At the r²SCAN+rVV10 level, CBrF3 [P21/c] shows a hole polaron level above the VBM of 1.69 eV, a hole self-trapping energy of 0.63 eV and an activation energy for hole hopping of 0.363 eV.
At the r²SCAN+rVV10 level, bismuth pentafluoride (BiF5) [I4/m] shows a magnetic moment of 0.00 μB/atom.
At the hybrid DFT (HSE06) level, Cs2LiScCl6 [Fm-3m] shows a computed E_g of 5.38 eV.
According to DFT (r2SCAN), Y4TiN4 [R-3m] has a crystallographic density D_x of 5.53 g cm⁻³, an energy above the lowest-energy combination of other phases of 161 meV atom⁻¹, an energy of cohesion of 6.09 eV per atom and a density of states at the Fermi level of 0.45 per eV per atom.
According to r²SCAN+rVV10, TlErTe2 [R-3m] has a volume of 33.5 Å^3/atom.
According to DFT (r2SCAN), ordered In1.5Ga0.5O3 [Ia-3] has a crystallographic density D_x of 6.90 g cm⁻³, an energy above the lowest-energy combination of other phases of 37 meV atom⁻¹ and an energy of cohesion of 4.56 eV per atom.
At the r²SCAN+rVV10 level, Ni7Fe5 [P4/mmm] shows a K_0 of 209 GPa.
At the DFT (r2SCAN) level, Hf44TiB90 [Cmmm] shows a computed E_g of 0.00 eV.
At the DFT (r2SCAN) level, a (011) slab of CoHo6Te2 [Amm2] shows a work function φ of 3.02 eV.
As measured, CaMoO4 (I41/a) has a density of 4255 kg/m³ (tetragonal 4/m, single crystal). According to r²SCAN+rVV10, scheelite-type calcium molybdate [I4_1/a] has a crystallographic density D_x of 4.34 g cm⁻³, an energy above the lowest-energy combination of other phases of -204 meV atom⁻¹ and an energy of cohesion of 6.05 eV per atom.
At the r²SCAN+rVV10 level, NbOBr2Cl [C2] shows a computed lowest direct bandgap of 2.53 eV.
According to DFT (r2SCAN), He in an interstitial position in cobalt monoboride (CoB) [Pnma] has a single-atom helium binding energy in the host of -6.60 eV, a ΔV on adding one He atom of 8.8 Å^3 and a change in total magnetic moment of the cell on adding one He atom of 0.23 μB.